LDA predicts that ordered Mg₁.₇₅Zn₀.₂₅Sn [P-43m, #215] has a density of states N(E) averaged over approximately EF ± 0.4 eV of 0.140 states/eV per atom.
r2SCAN+SOC gives VMo2SiC4 [P3m1] a ΔEf of 0.19 eV per atom.
B3PW91 gives CuGaTe2 [P-4m2] a theoretical minimum direct band gap of 1.021 eV. When CuGaTe2 (chalcopyrite, I-42d) is measured, the band gap is 1.24 eV (direct).
MS2 predicts that Al₅Si [Cmmm, #65] (remark: doubtful: it includes the strain energy of another functional's geometry) has a ΔEf of 0.11 eV per atom.
HSE predicts that CsMg₄PAs₂ [P4/mmm, #123] has a ΘD (elastic) of 273.7 K.
GGA-PBEsol predicts that Pd₃Zn [I4/mmm, #139] has a density of states N(E) averaged over approximately EF ± 0.2 eV of 0.856 states/eV per atom and an average vF of 2.669 10⁵ m/s.
HSE predicts that HfAu5Al4 [P4/mmm] has a theoretical band gap Eg of 0.00 eV.
GGA-PBEsol gives Mn₂FeSn [P4/mmm, #123] an elastic modulus C12 of 115.9 GPa, an elastic modulus C13 of 145.6 GPa, an elastic modulus C33 of 239.3 GPa, an elastic modulus C44 of 139.7 GPa, a largest atomic spin magnetic moment of 2.198 μ_B and a VRH Poisson's ratio of 0.276.